1. Ba₂Cu₂PSb in P-6m2, no. 187, +1% biaxial strain in the (0001) plane: GGA-PBEsol atomic volume 25.9 Å^3/atom